Simulation summary

1. Hg2MgS3 [Cmc21, orthorhombic], point defect Fe_Mg: r2SCAN+rVV10 with HSE06 band edges (remark: further charges may be stable) emission bandwidth at 300 K for hole capture by a center of charge 0 0.29 eV